gaseous SeH(NH2)⁻, doublet, in loosely held pieces, anion of: amidohydridoselenium by ωB97X-D3(BJ) → minimum interatomic separation between Se and H 1.469 Å, Se–N distance 3.620 Å
gaseous SeH(NMe2)⁻, doublet, in loosely held pieces, anion of: (dimethylamido)hydridoselenium by ωB97X-D3(BJ) → minimum interatomic separation between Se and H 1.470 Å, Se–N distance 4.361 Å